| compound | symmetry | theory | heat of formation [eV/atom] |
|---|---|---|---|
| LiMn3CrO8 | R3m | r2SCAN+U | -2.02 |
| Li2Mn(SO4)F2 | P-1 | DFT-r2SCAN | -2.29 |